crystal, space group, system, theory, remark, result
ScSbSe2Te, -, "sheet, +1% biaxial strain in its plane", rSCAN, doubtful, electron affinity 5.05 eV
WReS2Se2, Pm, -, PBE+D3(BJ), -, energy of formation -0.53 eV/atom
PdCo, "R-3m, No. 166", at 3 GPa, PBEsol, -, lattice constant a 2.626 Å; lattice constant c 12.62 Å; density 10.93 g/cm³; mean distance to the nearest neighbour 2.593 Å; shortest distance from Pd to its first shell of neighbours 2.593 Å; longest distance from Pd to its first shell of neighbours 2.626 Å
RuCoNiAl6, P3m1, -, r2SCAN, -, energy of formation -0.33 eV/atom